Calculated properties

Compound  Space group  System  Functional  Result
orthorhombic BiZn2Sb3O12  Cmm2, no. 35  -  HSE06  calculated band-gap energy 1.99 eV
monoclinic Sr16Hf7GeO32  P2/m, no. 10  non-spin-polarized  PBE0  ρ 6.43 g/cm3
PdTi2O6  P42/mnm  -  r2SCAN+U  G 99 GPa; modulus of elasticity in tension 261 GPa
rhombohedral K5TlBi4Se2S8  R-3m, no. 166  -  G0W0 with spin-orbit coupling  calculated band-gap energy 1.09 eV